First-principles data

crystal	space group	method	remark	result
tetragonal Nb2Sn2O7	I41	HSE06	-	calculated direct band gap 1.90 eV
trigonal RbTiO4B	P3	HSE06	-	calculated direct band gap 5.29 eV
WSeBr4	I4	HSE06	-	calculated direct band gap 2.18 eV
trigonal Mo2Se3S	P3m1	HSE06	-	calculated direct band gap 1.48 eV
triclinic UBaO2Br5F	P1	HSE06	-	calculated direct band gap 2.93 eV
cubic LaAgCs2Cl6	Fm-3m	HSE06	-	calculated direct band gap 5.47 eV
NaVMoO6	P3	HSE06	-	calculated direct band gap 4.38 eV
BaH2	P4/nmm	HSE06	-	calculated direct band gap 4.38 eV
KLiMnTe2	I-4m2	r²SCAN+rVV10	-	calculated direct band gap 2.21 eV
monoclinic GaFeTl2Se4	Cm	r²SCAN+rVV10	-	calculated direct band gap 1.07 eV
monoclinic AsSeCl	P21/c	HSE06	-	calculated direct band gap 2.46 eV
rhombohedral LuPb2SbO6	R3	HSE06	-	calculated direct band gap 4.13 eV
cubic ScNaO2	Fd-3m	HSE06	-	calculated direct band gap 5.36 eV
pyroxene ZnCaGe2O6	-	HSE06	-	calculated direct band gap 4.64 eV
orthorhombic NaSi2P3	Cmc21	r²SCAN+rVV10	-	calculated direct band gap 1.75 eV
cubic OsTeS	P213	HSE06	-	calculated direct band gap 1.12 eV
trigonal GaNHF	P3m1	HSE06	-	calculated direct band gap 5.14 eV
rhombohedral thallium iodate (TlIO3)	R3m	HSE06	-	calculated direct band gap 3.80 eV
δ-aluminium oxide hydroxide	Pmn21	HSE06	-	calculated direct band gap 7.95 eV
trigonal Zn2NaKAs2	P-3m1	HSE06	-	calculated direct band gap 1.21 eV
orthorhombic PtGeS3	Pmma	HSE06+D3	-	calculated direct band gap 1.96 eV; crystallographic density D_x 5.94 g/cm3
monoclinic TlSbF4	P21/m	HSE06	-	calculated direct band gap 5.32 eV; crystallographic density D_x 5.30 g/cm3; E_compound − E_competing phases 14 meV per atom
monoclinic ZrHf2S6	C2/m	r²SCAN	-	calculated direct band gap 1.61 eV
tetragonal BeAs	I41/amd	r²SCAN	-	calculated direct band gap 0.73 eV
Tl2Au2ThTe4	C2/m	HSE06	-	calculated direct band gap 0.83 eV
trigonal Zr2Cd5S4Cl10	P-3m1	HSE06+D3	-	calculated direct band gap 2.50 eV; crystallographic density D_x 4.14 g/cm3; E_compound − E_competing phases 19 meV per atom
HoBiHg2O6	R-3	HSE06	4f levels left out	calculated direct band gap 1.88 eV
tetragonal CdMgLi2Sb2	I-42d	HSE06	-	calculated direct band gap 1.60 eV
CsTaWO6	Ima2	r²SCAN	-	calculated direct band gap 3.79 eV
trigonal ScCuTe2	P3m1	HSE06	-	calculated direct band gap 1.47 eV
alpha-trigermanium tetranitride	-	HSE06	-	calculated direct band gap 3.85 eV
orthorhombic CaLiP	Pnma	HSE06	-	calculated direct band gap 1.99 eV